compound  space group  system  functional  calculated largest gap near E$_F$ [eV]  calculated ε(lowest unoccupied) − ε(highest occupied) [eV]  experimental value
monoclinic MgCd$_4$HgS$_6$  Cm, #8  neutral antisite mercury on the cadmium sublattice (HgCd) (site 2 of 4), 36-atom cell  HSE06 hybrid DFT  1.999  1.999  -
chalcopyrite cadmium germanium phosphide  -  silicon-for-germanium substitution (SiGe), 1 in 10  r2SCAN meta-GGA  1.348  1.348  undoped CdGeP2 (chalcopyrite, I-42d): band gap = 1.72 eV